With rev-vdW-DF2, we obtain for the reaction Ir(cod)(Cp)* → Ir(cyclo[CCH2CH2CHCHCH2CH2CH])(Cp)* + H* on Ir(111) precovered with 1.2 (Cp) per nm² (1.61 nm² cell, cod: 1,5-cyclooctadiene) a C-H distance in the transition state (breaking bond) of 1.67 Å, a magnitude of the transition state's imaginary frequency (rigid slab) of 824 cm-1, a net Bader charge on the adsorbate in the transition state of 0.07 e and a zero-point correction to the forward barrier of -0.18 eV.